1. tetragonal Sc5ZrIn4 (space group P4/mmm), (110) face, 9.3-Å-thick slab: HSE06 (remark: doubtful: it includes the strain energy of another functional's geometry) surface energy per unit area 1.09 J m-2